Computed values

| crystal | space group | method | calculated band-gap energy [eV] |
|---|---|---|---|
| Pb2TiZrO6 | P4/mmm | DFT-PBEsol | 2.1 |